crystal	symmetry	functional	remark	E_mix (ref. In2SnS5 and In2SnTe5, both P1) [meV per atom]
In2 S2 Sn1 Te3	P1	HSE06	doubtful: it includes the strain energy of another functional's geometry	21.57